[DFT (r2SCAN)] Ca3MoP3 (R-3): density = 2.88 g/cm³, energy above competing phases = 85 meV/atom, cohesive energy = 4.22 eV/atom